Calculated properties

VCsTe3 (C2221) was studied in DFT-r2SCAN, where its theoretical density equals 5.335 g/cm^3, its mean nearest-neighbour distance equals 2.821 Å, its cell parameter a equals 8.085 Å, its length of lattice vector b equals 14.26 Å, its c equals 6.121 Å and its mean radius of the first coordination shell around the tellurium site equals 2.600 Å.